Relaxed structures from a DFT study of a Si vacancy near the interface of Al2O3 on Si(001)

They can include metastable forms and reference structures, such as a clean host or a free molecule. Learned potentials proposed many of the starting structures, and made any amorphous part.

A periodic cell (Al108H8O186Si207, charge +1, net moment 1 μB), relaxed in HSE06:
509
Lattice="10.8885 10.8885 0 -10.8885 10.8885 0 0.0498 0.3116 31.9149" pbc="T T T"
O -1.214 12.57 0.02
H 2.894 12.986 0.028
O 1.414 4.216 0.091
O -6.921 7.046 0.134
O 4.003 7.087 0.146
O 1.294 14.993 0.207
Si -2.535 2.581 0.546
Si 0.209 5.276 0.542
Si 5.086 5.921 0.539
Si -4.918 10.374 0.504
Si 5.968 10.445 0.506
Si 5.027 16.752 0.537
Si -2.583 13.454 0.586
Si 0.139 16.108 0.639
Si -0.21 0.459 0.678
Si 2.536 3.168 0.718
Si -7.91 8.208 0.732
Si 3.004 8.241 0.732
Si -3.208 8.699 0.656
Si 7.702 8.796 0.653
Si -0.271 11.366 0.754
Si 2.307 13.951 0.999
Si 1.363 6.934 1.816
Si 6.752 7.021 1.84
Si 6.848 12.234 1.843
Si 1.319 17.813 1.834
Si -1.35 4.156 1.888
Si -4.153 6.917 1.851
Si -1.438 9.652 1.87
Si 9.471 9.717 1.885
Si -4.05 12.178 1.868
Si 1.409 1.541 1.982
Si 4.099 4.326 1.977
Si -6.622 9.634 2.005
Si 4.244 9.709 1.997
Si -1.44 15.009 2.013
Si 4.02 15.165 1.992
Si 1.074 12.453 2.362
Si -2.724 5.564 3.172
Si -0.006 8.274 3.167
Si -8.059 11.032 3.241
Si -5.375 13.716 3.154
Si 5.48 13.712 3.163
Si -2.75 16.549 3.176
Si 0.006 19.215 3.184
Si -0.011 2.853 3.335
Si 2.702 5.642 3.312
Si -2.709 10.964 3.345
Si 2.768 11.059 3.28
Si 2.635 16.502 3.327
Si -5.393 8.225 3.372
Si 5.499 8.313 3.376
Si 8.189 11.041 3.353
Si -0.438 13.739 3.78
Si 1.425 9.592 4.529
Si -4.005 15.095 4.52
Si -4.064 4.197 4.555
Si 1.38 4.234 4.644
Si -1.353 6.921 4.561
Si -9.483 9.675 4.556
Si -6.732 12.419 4.593
Si 4.126 12.421 4.62
Si -1.352 17.872 4.577
Si -1.337 1.503 4.694
Si -6.837 6.924 4.686
Si 4.116 6.939 4.66
Si -4.032 9.605 4.698
Si 6.864 9.659 4.708
Si 1.277 15.131 4.704
Si -2.385 13.784 5.691
Si 0.067 0.131 5.968
Si -2.713 2.886 5.989
Si 2.776 2.865 5.963
Si -5.419 5.551 5.952
Si 0.012 5.592 5.972
Si -2.669 8.243 5.998
Si 2.763 8.289 6.02
Si 8.233 8.308 6.021
Si -8.129 8.365 5.986
Si -5.363 11.06 5.966
Si 5.477 11.056 6
Si 2.753 13.786 5.964
Si -5.371 16.43 5.951
Si 0.038 16.59 6.021
Si 0.242 10.812 6.121
Si -3.85 12.427 7.161
Si 1.419 1.498 7.328
Si -1.336 4.235 7.342
Si -4.058 6.905 7.338
Si 1.399 6.927 7.343
Si 6.85 6.924 7.327
Si -1.334 9.631 7.342
Si -6.745 9.71 7.334
Si 4.115 9.678 7.344
Si 9.604 9.681 7.346
Si 1.411 12.427 7.338
Si -6.734 15.101 7.307
Si 4.118 15.12 7.337
Si -1.301 15.154 7.296
Si 6.839 12.41 7.364
Si 1.422 17.914 7.373
Si -5.291 13.76 8.584
Si 0.039 2.858 8.683
Si -2.684 5.583 8.712
Si 2.8 5.567 8.681
Si -5.398 8.314 8.679
Si 0.083 8.306 8.711
Si 5.491 8.301 8.688
Si -8.111 11.039 8.701
Si 2.755 11.009 8.714
Si 8.236 11.042 8.694
Si -2.637 11.06 8.668
Si 0.024 13.776 8.689
Si 5.471 13.778 8.702
Si -2.671 16.475 8.691
Si 2.781 16.5 8.689
Si 0.061 19.247 8.729
Si 1.418 4.22 10.021
Si -1.327 6.978 10.043
Si -4.008 9.679 10.013
Si 6.875 9.665 10.032
Si -6.689 12.409 9.963
Si 4.116 12.406 10.034
Si -4.021 15.113 10.036
Si 1.414 15.13 10.028
Si -1.308 17.868 10.034
Si -1.31 1.509 10.085
Si -4.042 4.229 10.069
Si 4.142 6.936 10.058
Si -6.741 6.953 10.067
Si -9.473 9.699 10.097
Si 1.393 9.675 10.096
Si -1.304 12.401 10.08
Si -5.347 11.073 11.345
Si -8.089 13.733 11.342
Si -2.704 2.862 11.434
Si -5.345 5.62 11.44
Si 0.064 5.614 11.353
Si -8.115 8.304 11.419
Si -2.665 8.335 11.426
Si 2.774 8.29 11.416
Si 8.224 8.317 11.428
Si 5.525 11.061 11.354
Si 2.748 13.743 11.387
Si -2.702 13.752 11.429
Si -5.338 16.492 11.421
Si 0.053 16.508 11.364
Si 0.045 0.152 11.474
Si 0.036 11.035 11.476
Si -1.337 4.298 12.69
Si -6.687 9.696 12.657
Si 4.192 9.686 12.665
Si -6.711 15.068 12.678
Si 4.17 15.073 12.688
Si -1.337 15.182 12.696
Si 1.389 6.934 12.773
Si -3.973 6.974 12.842
Si -1.358 9.688 12.846
Si 9.536 9.684 12.837
Si -9.447 12.416 12.783
Si -4.047 12.378 12.822
Si 1.413 12.412 12.81
Si 6.834 12.377 12.822
Si -3.973 17.848 12.838
Si 1.393 17.827 12.774
Si -0.022 2.949 14.032
Si 2.836 5.518 13.996
Si -8.01 10.998 14.049
Si 2.831 16.411 14.005
Si -5.348 8.43 14.094
Si 5.539 8.418 14.091
Si 2.871 10.994 14.055
Si -0.042 13.834 14.053
Si -2.594 5.579 14.213
Si 0 8.279 14.157
Si -5.426 13.758 14.159
Si 5.459 13.76 14.16
Si -2.599 16.46 14.218
Si 0 19.168 14.156
Si -2.731 11.044 14.267
Si 8.159 11.039 14.256
Si -6.722 6.973 15.25
Si 4.165 6.966 15.25
Si -9.429 9.673 15.344
Si 1.453 4.193 15.351
Si 1.455 9.67 15.352
Si 1.449 15.08 15.355
Si -1.376 1.661 15.491
Si -6.777 12.372 15.548
Si 4.109 12.372 15.548
Si -1.384 12.548 15.512
Si -4.039 15.087 15.521
Si 6.852 15.091 15.515
Si -1.277 6.946 15.673
Si -4.11 9.694 15.705
Si 6.781 9.69 15.698
Si -1.278 17.834 15.672
Si -10.413 11.492 16.382
Si 0.472 11.489 16.39
Si -5.176 5.908 16.633
Si 5.71 5.904 16.636
Si 2.687 8.132 16.607
Si -8.725 13.175 16.555
Si 2.161 13.174 16.558
Si 2.686 19.024 16.607
Si 0.529 5.805 16.752
Si 0.527 16.695 16.754
Si -2.901 8.112 17.017
Si -2.925 13.618 17.041
Si 7.97 13.619 17.03
Si -2.903 18.998 17.015
O 1.58 7.018 17.132
Si -5.282 11.33 17.086
Si 5.611 11.33 17.078
O 1.578 17.909 17.129
O -4.024 6.921 17.264
O -4.027 17.809 17.263
O -3.911 12.276 17.5
O 6.983 12.276 17.489
H 0.157 0.308 17.808
H 4.937 5.347 17.762
O -7.296 8.713 17.795
O 3.597 8.708 17.793
H 0.158 11.193 17.817
H 4.94 16.235 17.756
O 2.178 2.358 18.215
O 0.446 5.047 18.2
O 2.178 13.246 18.218
O 0.443 15.938 18.204
O -2.359 8.762 18.383
O 8.526 8.761 18.382
O -2.591 3.348 18.459
O -2.597 14.239 18.468
O -5.684 11.272 18.717
O 5.21 11.274 18.71
Al 1.063 3.629 19.247
Al 1.062 14.517 19.248
O -9.406 10.037 19.285
O 1.487 10.035 19.286
Al -9.274 11.744 19.282
Al 1.614 11.743 19.285
Al -3.856 11.779 19.406
Al 7.035 11.78 19.399
Al -7.155 8.263 19.453
Al 3.734 8.262 19.453
O 2.497 4.667 19.61
O -5.457 7.606 19.614
O 5.432 7.604 19.619
O -2.1 11.497 19.604
O 8.791 11.496 19.598
O 2.496 15.556 19.607
O 0.349 2.052 19.682
O 0.348 12.939 19.684
Al 1.161 6.046 19.757
O -5.485 15.591 19.829
O 5.4 15.594 19.824
Al 1.16 16.934 19.76
O -2.971 5.608 19.86
Al -2.238 9.633 19.928
Al 8.649 9.633 19.926
O -2.971 16.497 19.865
O 2.246 7.475 19.994
O 2.245 18.364 19.994
Al -3.238 3.772 20.139
Al -4.633 6.147 20.055
O -0.197 7.203 20.096
Al -3.245 14.661 20.145
Al -4.632 17.035 20.062
O -0.198 18.09 20.099
O -3.976 10.163 20.299
O 6.913 10.167 20.299
O -4.302 13.187 20.31
O 6.59 13.189 20.302
Al 0.857 8.781 20.358
Al -6.439 11.103 20.404
Al 4.453 11.106 20.397
Al 0.855 19.669 20.356
O -7.983 11.947 20.493
O 2.907 11.946 20.492
Al -1.05 1.595 20.627
Al 3.902 4.426 20.59
O 0.272 4.676 20.57
Al -1.052 12.485 20.631
Al 3.9 15.313 20.587
O 0.274 15.561 20.574
Al -1.767 6.627 20.703
O -6.598 9.409 20.68
O 4.292 9.412 20.676
Al -1.769 17.518 20.706
O -0.72 9.622 20.811
O -0.723 20.508 20.811
Al -4.86 8.721 20.962
Al 6.028 8.725 20.959
O -2.81 8.104 21.08
O -2.814 18.994 21.081
O -1.814 3.124 21.155
O -1.816 14.015 21.159
O -6.749 13.919 21.637
O 4.141 13.917 21.631
O -4.771 6.603 21.798
O 6.118 6.6 21.805
O -5.649 11.619 21.912
O 5.239 11.621 21.907
O -0.273 0.921 22.041
O 3.414 5.493 22.021
O -0.271 11.812 22.045
O 3.412 16.377 22.02
Al -0.445 4.435 22.144
O 1.376 9.194 22.119
Al -8.073 12.791 22.053
Al 2.825 12.783 22.056
Al -5.029 13.386 22.063
Al 5.861 13.387 22.056
O -3.951 14.939 22.059
O 6.938 14.939 22.052
Al -0.453 15.327 22.144
O 1.374 20.083 22.116
O -1.8 5.686 22.229
O -1.803 16.578 22.233
O 1.537 3.116 22.381
O 1.545 13.995 22.39
Al -0.243 10.027 22.522
Al -0.245 20.914 22.52
O -4.669 9.137 22.729
O 6.218 9.135 22.727
Al 4.663 6.463 22.765
Al 4.662 17.35 22.759
Al -2.68 8.441 22.885
Al 8.203 8.438 22.887
Al -4.217 10.929 22.908
Al 6.669 10.929 22.905
O -3.52 12.556 22.91
O 7.367 12.557 22.907
Al -2.557 3.117 22.964
Al 2.177 4.642 22.987
Al -2.557 14.005 22.969
Al 2.175 15.528 22.988
Al -3.659 5.571 23.098
O 0.723 5.602 23.059
Al -3.661 16.458 23.105
O 0.72 16.488 23.056
O -0.892 8.298 23.184
O -0.896 19.184 23.188
O -6.903 7.96 23.258
O 3.985 7.964 23.262
O -2.535 10.213 23.252
O 8.347 10.209 23.258
O -8.718 11.774 23.319
O 2.178 11.763 23.321
O -0.811 3.162 23.432
Al -8.463 8.754 23.411
Al 2.425 8.758 23.418
O -0.81 14.054 23.433
Al 0.433 1.799 23.502
Al 0.44 12.695 23.499
Al 0.02 6.989 23.952
O -3.23 7.146 23.956
O -5.593 13.619 23.973
O 5.289 13.62 23.966
O -5.397 16.453 23.999
O 5.494 16.452 23.992
Al 0.014 17.871 23.953
O -3.231 18.034 23.964
O -0.133 10.809 24.249
O -0.139 21.701 24.243
O -2.917 4.35 24.304
Al -5.909 9.176 24.271
Al 4.981 9.172 24.277
O -2.919 15.235 24.312
O 2.987 4.146 24.454
O -5.157 10.823 24.492
O 5.725 10.822 24.486
O 2.981 15.048 24.463
O 1.466 7.835 24.589
O 1.465 18.718 24.581
O 3.194 9.743 24.734
O -7.689 9.752 24.71
Al -6.133 15.088 24.713
Al 4.754 15.091 24.708
Al -1.751 10.477 24.838
Al 9.138 10.467 24.838
Al -8.739 11.32 25.073
Al 2.139 11.321 25.08
Al -5.802 12.308 25.089
Al 5.081 12.308 25.08
O 1.05 2.046 25.288
O 1.049 12.938 25.284
O -0.615 6.157 25.37
O -0.612 17.022 25.369
Al -2.005 5.068 25.591
Al -3.49 7.679 25.642
O -5.18 8.289 25.643
O 5.717 8.292 25.647
Al -2.007 15.942 25.603
Al 7.405 7.676 25.653
O -2.336 9.042 25.694
O 8.568 9.032 25.705
O -7.436 12.449 25.674
O 3.45 12.45 25.668
Al 2.336 3.13 25.849
Al 2.338 14.013 25.849
Al 2.01 8.448 26.207
O -2.347 11.481 26.192
O 8.545 11.469 26.193
Al 1.995 19.319 26.203
O -3.154 6.104 26.442
O -9.442 10.216 26.44
O 1.452 10.233 26.464
O -6.377 15.229 26.49
O 4.515 15.232 26.484
O -3.143 16.99 26.454
O 1.855 4.879 26.633
O -5.011 12.895 26.573
O 5.876 12.888 26.562
O 1.849 15.757 26.66
O -1.014 4.23 26.816
O 3.478 7.433 26.759
O -1.02 15.109 26.841
O 3.468 18.32 26.752
Al 0.28 5.762 26.936
Al 0.269 16.634 26.946
Al 3.42 5.702 27.065
Al 3.424 16.59 27.061
O 0.812 7.535 27.212
Al 7.355 12.247 27.185
Al -3.532 12.254 27.195
O 0.791 18.408 27.195
Al -2.662 9.759 27.348
Al -5.69 8.113 27.417
Al 5.201 8.113 27.421
Al 8.234 9.755 27.358
O -3.639 8.29 27.668
O 7.254 8.287 27.673
Al -10.471 10.862 27.742
O 2.78 13.749 27.703
Al 4.746 13.748 27.68
O -8.115 13.751 27.711
Al -6.148 13.75 27.69
Al 0.418 10.87 27.769
O -0.954 9.739 27.934
Al -1.215 2.982 27.991
Al -1.22 13.872 28.035
O -0.945 20.617 27.957
Al -3.264 6.594 28.165
O -3.836 10.881 28.227
O 7.06 10.883 28.231
O -2.926 13.523 28.207
O 7.966 13.533 28.169
Al -3.266 17.477 28.179
O -0.263 1.527 28.324
O -5.224 6.543 28.263
O 5.665 6.541 28.265
O -6.2 9.417 28.385
O 4.697 9.421 28.387
O -0.256 12.423 28.369
O -1.449 6.902 28.544
Al -0.255 8.16 28.495
Al -0.252 19.028 28.496
O -1.464 17.795 28.593
O 0.506 5.24 28.696
Al 1.91 15.108 28.746
O 0.495 16.141 28.72
Al 1.909 4.204 28.767
O 3.331 5.273 28.837
O -6.446 12.237 28.797
O 4.448 12.244 28.792
O 3.337 16.166 28.829
O -9.09 10.947 28.945
Al -8.175 12.433 28.95
O 1.791 10.979 28.98
Al 2.723 12.452 28.959
O -5.281 14.664 28.97
O 5.621 14.664 28.952
Al -5.431 10.742 29.128
Al 5.46 10.749 29.13
O -2.923 5.23 29.29
O -2.925 16.104 29.296
Al 5.008 5.4 29.417
Al 5.011 16.281 29.408
Al 7.303 14.525 29.526
Al -1.075 5.415 29.622
Al -3.603 14.523 29.554
O -0.993 3.512 29.68
O -0.985 14.402 29.721
Al -1.084 16.302 29.665
O 1.651 2.723 29.847
O 0.481 8.691 29.914
O 1.686 13.65 29.855
O 0.546 19.487 29.901
Al -0.018 2.091 30.158
Al 0.024 13.013 30.201
Al -9.498 9.952 30.386
Al 1.38 10.001 30.425
O -5.194 10.88 30.854
O 5.689 10.917 30.852
O -10.487 11.349 31.038
O 5.482 16.421 31.042
O -5.378 16.467 31.038
O -0.606 6.003 31.182
H -2.729 8.631 31.192
H 8.167 8.729 31.186
O 0.479 11.433 31.154
O -3.389 14.079 31.192
O 7.529 14.059 31.156
O -0.682 16.814 31.276
O -8.317 9.592 31.54
O 2.6 9.59 31.513
H -7.514 13.729 31.546
O -1.114 1.998 31.893
